Simulation summary

| Formula | Space group | System | Functional | Remark | Result |
|---|---|---|---|---|---|
| α-quartz silica | - | C–S complex (C_Si–S_O) | PBE0 | C_Si–S_O(-2) can rearrange into a lower defect; some electrons of C_Si–S_O(-2) may be the host's own; C_Si–S_O can rearrange into a lower defect; the host may rearrange around C_Si–S_O(-2) | (1-/2-) charge transition level above the VBM 7.68 eV |
| rhombohedral Hf3NbC2N2(0001) surface | R-3m, rhombohedral | top layer a half layer of Hf, then N | DFT (r2SCAN) | - | γ_surf 2.96 J m⁻² |
| triclinic C8H18Cu3N12O6S2(10-1) surface | P-1, triclinic | top layer N, then CuHO, from the bulk band edges | r2SCAN+rVV10 | - | electron affinity χ 4.95 eV |
| orthorhombic BaCaZnP2 | Cmc2_1, orthorhombic | C atom occupying a P lattice site (C_P), Wyckoff position 4a (0, 0.16, 0.55) | DD-RSH-CAM | - | (0/1-) charge transition level above the VBM 0.60 eV; (0/1-) charge transition level below the CBM 0.67 eV |
| As2Te1.889Se1.111 | C2/m, monoclinic | disordered solid solution | r2SCAN+rVV10 | - | heat of mixing 9.0 meV per atom; enthalpic interaction parameter 0.065 eV per shared site; crystal density 5.76 g/cc; V/V_Vegard − 1 1.1 % |
| tetragonal Ba2Cu3AuSb4(001) surface | P-4m2, tetragonal | top layer a half layer of CuAu, then Sb | DFT (r2SCAN) | - | outward relaxation of surface Cu atoms relative to the slab center -0.65 Å; outward relaxation of surface Au atoms relative to the slab center -0.57 Å |
| triclinic C45H27EuO6(001) surface | P1, triclinic | top layer H (out of HC), then a half layer of H, C (out of HC), C, H and H and, on the other side, top layer H, then H, H (out of HC), C, C, a half layer of H, C (out of HC) and C | r2SCAN+rVV10 | - | mean surface energy γ 0.082 J m⁻²; mean tensile surface stress averaged over in-plane directions 0.0 N/m |
| CuAlTeSe | Cc | Se vacancy | r2SCAN with HSE06 band edges | - | zero-phonon line for hole capture in charge state -1 1.18 eV; structural relaxation energy after a defect of charge -1 captures a hole 0.16 eV; average phonon energy for hole capture in charge state -1 25 meV; lower bound to the Huang-Rhys S factor for hole capture at a centre in charge state -1 6.3; crossing-point barrier for nonradiative multiphonon hole capture by the center in charge state -1 1.67 eV; photoluminescence peak energy for radiative recombination of a valence-band hole with the defect in charge state -1 1.02 eV |
| MgPd5Te | P4/mmm | (100) surface, ending in half a plane of MgPd2 over Pd3Te | DFT (r2SCAN) | - | outward relaxation of surface Mg atoms relative to the slab center -0.20 Å; outward relaxation of surface Pd atoms relative to the slab center -0.11 Å |
| orthorhombic Sc2GeS4(001) surface | Pnma, orthorhombic | top layer S, then Ge | DFT (r2SCAN) | - | γ_surf 0.41 J m⁻² |
| monoclinic Sr2YRhO6(001) surface | P2_1/c, monoclinic | top layer 2 O, then YRh | DFT (r2SCAN) | - | work function φ 4.36 eV |
| L12 ZrPt3(100) surface | - | top layer a half layer of Pt, then ZrPt | DFT (r2SCAN) | - | tensile surface stress τ averaged over in-plane directions 2.1 N/m |